Within optB88-vdW//r2SCAN+rVV10, the reaction RuCpEt(CO)2 → Ru(C5H5)Et(CO)* + CO (RuCpEt(CO)2 = dicarbonyl(cyclopentadienyl)(ethyl)ruthenium) on β-Si3N4(0001) with 6.0 OH and 6.0 NH per nm² (1.50 nm² cell) (remark: not checked against measurements; the slab has a lower form) is found to have a reaction energy to the adsorbed products, relative to the separated reactants of 0.89 eV, a reaction energy between isolated reactants and isolated products of 1.00 eV and an energy required to desorb the gaseous product of 0.11 eV. the reaction CH3O* → HCHO* + H* on Si-terminated ZrSi2(021) (axes c < a < b) was studied in r2SCAN+rVV10//rev-vdW-DF2 (remark: not checked against measurements), where its ΔE of reaction with adsorbates at infinite separation equals 0.40 eV.